First-principles data

- monoclinic LiAsO$_2$ (space group P2$_1$/m): r2SCAN+D3(BJ) (remark: doubtful) hole mass (harmonic mean over directions) 1.769 m_e
- monoclinic C$_4$H$_7$N$_3$S$_2$ (space group P2$_1$/c): rMS-RPBEl (remark: doubtful: the cells may differ in a second way, such as a distortion that only some of them made, so their differences needn't come from the stated change) hole mass (harmonic mean over directions) 1.567 m_e
- orthorhombic C$_3$H$_{20}$N$_4$O$_{10}$ (space group Fmm2), P = 1 GPa: HSE06+D3(BJ) (remark: doubtful) hole mass (harmonic mean over directions) 5.843 m_e
- CsCl-type BaO: mTASK hole mass (harmonic mean over directions) 1.001 m_e
- tetragonal Cs$_2$NbO$_3$F (space group I4mm), lattice parameters set to Rb$_2$NbO$_3$F values: BLYP hole mass (harmonic mean over directions) 1.678 m_e
- trigonal NaGeBiTe$_3$ (space group P3m1), +1% uniaxial strain parallel to [0001]: DFT (PBEsol) hole mass (harmonic mean over directions) 0.403 m_e, energy relative to the unstrained cell 0.304 meV/atom, uniaxial stress, positive in tension 0.378 GPa
- trigonal CsGeO$_6$Cl (space group P312), +1.6% axial strain along [11-20] at fixed cross-section: DFT (PBEsol) (remark: doubtful) hole mass (harmonic mean over directions) 5.830 m_e
- orthorhombic SrSnO$_3$ (space group Imma), +3.6% axial strain along [010] at fixed cross-section: mTASK (remark: doubtful) hole mass (harmonic mean over directions) 1.683 m_e